| crystal | case | method | remark | infrared intensity (per cell, field normal to the surface) [km/mol] |
|---|---|---|---|---|
| α-cristobalite SiO2(101) with a single-silanol density of 4.9 nm⁻² | band of the bend of CH bonded to two C and Hf (the highest in wavenumber of 4 such; 2 modes per cell) at the reacting site after the step O-H* + Hf(MeCp)2Me(OMe) → O-Hf(MeCp)2Me* + MeOH, 1.6 nm² cell | r2SCAN+rVV10 | not checked against measurements; the product may have lower forms | 3.2 |